Computed values

[rMS-RPBEl] Hf3P (Cmcm), neutral interstitial H atom (H(i)), 24-atom simulation cell, Hf-rich chemical potentials (remark: doubtful: it includes the strain energy of another functional's geometry): formation energy = -0.36 eV